First-principles data

With r2SCAN meta-GGA, we obtain for the magnesium plutonium oxide MgPuO4 in P21/c, no. 14 a conduction-band effective mass of 3.90 mₑ.